DFT results

Compound  Space group  Theory  Formation energy [eV/atom]
rhombohedral Pt₃Mg₂As  #166  DFT (r2SCAN)  -0.65
monoclinic Mg₂Ca₇N₆  #12  DFT (r2SCAN)  -0.88
tetragonal Cd₄Pt₂Ba  #136  DFT (r2SCAN)  -0.55
tetragonal AlRh₄Mg₂Si  #123  DFT (r2SCAN)  -0.88
tetragonal PaK₂SbO₆  #123  DFT (r2SCAN)  -2.56
monoclinic Ir₂Ni₅Fe₅  #12  DFT (r2SCAN)  -0.07
orthorhombic Sn₂AgCa₃  #62  DFT (r2SCAN)  -0.63
monoclinic CsSbBr₄  #14  r2SCAN+rVV10  -1.16